r²SCAN+rVV10 shifted to the HSE06 gap predicts that monoclinic BaAcAlS4 in No. 11 has an onset of direct absorption at 1 per μm of 3.73 eV, a calculated onset above band gap of 0.87 eV, an onset of direct absorption at 10 per μm of 4.66 eV, a direct absorption at 589 nm of 0.00 per μm and an efficiency of an ideal solar cell 0.5 μm thick by direct absorption of 1.0 %.
r²SCAN shifted to the HSE06 gap+SOC gives tetragonal KPa2O5F in No. 123 an onset of direct absorption at 1 per μm of 5.07 eV, a calculated onset above band gap of 0.70 eV, an onset of direct absorption at 10 per μm of 5.41 eV, a direct absorption at 589 nm of 0.00 per μm and an efficiency of an ideal solar cell 0.5 μm thick by direct absorption of 0.0 %.
r²SCAN shifted to the HSE06 gap predicts that orthorhombic Ca4MgS5 in No. 71 has an onset of direct absorption at 1 per μm of 4.40 eV, a calculated onset above band gap of 0.87 eV, an onset of direct absorption at 10 per μm of 4.57 eV, a direct absorption at 589 nm of 0.00 per μm and an efficiency of an ideal solar cell 0.5 μm thick by direct absorption of 0.0 %.
r²SCAN shifted to the HSE06 gap gives monoclinic Li2Be2S3 in No. 15 an onset of direct absorption at 1 per μm of 5.35 eV, a calculated onset above band gap of 0.63 eV, an onset of direct absorption at 10 per μm of 5.78 eV, a direct absorption at 589 nm of 0.00 per μm and an efficiency of an ideal solar cell 0.5 μm thick by direct absorption of 0.0 %.
r²SCAN shifted to the HSE06 gap predicts that rhombohedral Y2ZnTiO6 in No. 146 has an onset of direct absorption at 1 per μm of 5.27 eV, a calculated onset above band gap of 0.14 eV, an onset of direct absorption at 10 per μm of 5.32 eV, a direct absorption at 589 nm of 0.00 per μm and an efficiency of an ideal solar cell 0.5 μm thick by direct absorption of 0.0 %.
r²SCAN+rVV10 shifted to the HSE06 gap gives monoclinic C13H11N in No. 4 an onset of direct absorption at 1 per μm of 3.96 eV, a calculated onset above band gap of 0.08 eV, an onset of direct absorption at 10 per μm of 4.01 eV, a direct absorption at 589 nm of 0.00 per μm and an efficiency of an ideal solar cell 0.5 μm thick by direct absorption of 0.0 %.
r²SCAN+rVV10 shifted to the HSE06 gap gives CdSb2F12 in P-1 an onset of direct absorption at 1 per μm of 6.72 eV, a calculated onset above band gap of 0.19 eV, an onset of direct absorption at 10 per μm of 7.46 eV, a direct absorption at 589 nm of 0.00 per μm and an efficiency of an ideal solar cell 0.5 μm thick by direct absorption of 0.0 %.
r²SCAN+rVV10 shifted to the HSE06 gap predicts that tetragonal NdNpO2I2 in No. 99 (remark: 4f levels left out) has an onset of direct absorption at 1 per μm of 3.31 eV, a calculated onset above band gap of 0.20 eV, an onset of direct absorption at 10 per μm of 4.12 eV, a direct absorption at 589 nm of 0.00 per μm and an efficiency of an ideal solar cell 0.5 μm thick by direct absorption of 2.0 %.